| formula | symmetry | case | method | remark | result | measured |
|---|---|---|---|---|---|---|
| LaH2Br | R-3m | - | HSE06+D3 | - | calculated E_gap 3.2 eV | - |
| ScPt2Zn | P4/mmm | - | MACE-MPA-0 (machine-learned potential) | - | mean atomic volume 16 Å^3/atom | - |
| H3Te2 | P1 | - | rev-vdW-DF2 | - | lowest zone-centre optic mode frequency (negative when imaginary) 34.19 1/cm | - |
| ordered CaPdSn1.5Ge0.5 | Cm | - | r²SCAN | - | lattice constant a 11.07 Å; b-axis length 4.422 Å; length of lattice vector c 7.279 Å; density 6.727 g/cc; mean nearest-neighbor separation 2.802 Å; angle β between the conventional lattice vectors a and c 91.65 deg | - |
| Xe | Fm-3m | - | HISS+SOC | - | calculated direct band gap 7.386 eV | Xe (fcc, Fm-3m): band gap 9.3 eV |
| ordered GeS0.25Se0.5Te0.25 | Pm | shear strain of +4.5% between the [010] and [100] directions | rev-vdW-DF2 | - | mean nearest-neighbor separation 2.552 Å; shortest S nearest-neighbour distance 2.422 Å; distance from sulfur to the furthest atom in its first coordination sphere 2.542 Å | - |
| CaFeOS | P21 | constrained to the CaFeOSe lattice | HSE06 | - | total magnetic moment per atom 0.0 μ_B/atom | - |
| ordered In0.5Ga0.5P0.5As0.5 | Pmm2 | - | r²SCAN | - | mean atomic volume 24 Å^3/atom | - |
| FeCo2Pb | Fm-3m | - | r²SCAN | - | electronic density of states near the Fermi level (within about 0.2 eV) 0.169 states/eV per atom; Fermi velocity averaged over the Fermi surface 9.453 10⁵ m/s; spin polarisation near the Fermi level 80.75 %; Hill shear modulus 58.32 GPa; Hill-averaged Young's modulus 156.0 GPa; elastic constant C11 216.2 GPa | - |
| Sc2VPO8 | I-4m2 | external pressure of 3 GPa | vdW-DF3-opt2 | - | CBM effective mass 1.52 m0 | - |
| NiCu6Al7 | P2/m | - | HSE06 | doubtful | electronic density of states near the Fermi level (within about 0.4 eV) 0.171 states/eV per atom | - |
| NiAs-type NbS | P63/mmc | - | AM05 | - | elastic constant C13 150.4 GPa; elastic constant C33 389.4 GPa; elastic constant C44 192.9 GPa; VRH Poisson's ratio 0.269; polycrystalline longitudinal sound velocity 7.187 km/s; polycrystalline transverse sound velocity 4.040 km/s | - |